Simulation summary

Task: estimate the rev-vdW-DF2 result for Ti(CH3CH(CH3)O)4* on Ti5Si3(0001) (Si/Ti-terminated).
Answer: nearest-neighbour distance from adsorbate Ti to surface Ti 2.94 Å, closest O(ads)–Ti(surf) contact 2.01 Å, longest C–C bond in the adsorbed species 1.53 Å, maximum Ti–O bond distance in the adsorbate 1.95 Å and maximum C–O bond distance in the adsorbate 1.47 Å